DFT results

When NbPt5Zn2 (I4/mmm, tetragonal) (-3% biaxial strain in the (001) plane, other dimensions held) is calculated with MACE-MPA-0 (machine-learned potential), the strain energy is 45.95 meV/atom and the average in-plane stress (tensile positive) is -17.72 GPa. When LuVNO (P4/mmm) (+1.5% biaxial strain in the (001) plane) is calculated with PBEsol, the highest spin moment of any atom is 2.032 μB, the strain energy is 6.928 meV/atom and the average in-plane stress (tensile positive) is 6.603 GPa. We ran MACE-MPA-0 (machine-learned potential) on Ca3NiO4 (R-3c) (remark: without LO-TO splitting) and found that its ω_max(Γ) is 561 cm⁻¹. When Sr2Ca2SiGe (Imma, orthorhombic) is calculated with MACE-MPA-0 (machine-learned potential), the volume per atom is 31.3 Å^3/atom.